First-principles data

Q: What does r2SCAN ΔSCF give for a Ru atom (bonded to 9 Ru at 2.56 to 2.73 Å and 1 Al at 2.60 Å; in the electrode's outer plane) in a stack of Ru(0001)/a-Al$_2$O$_3$/Ru(0001) (remark: atoms' shifts narrowly missed their lab check; one small model of the interface; the stack has a lower, rebuilt form)?
A: The ΔE$_B$(Ru 3d) relative to RuO$_4$ vapor (solid referred to the Fermi level, vapor to the vacuum level) is -15.61 eV and the Ru 3d binding energy shift relative to the average peak position in the electrode interior is -0.47 eV.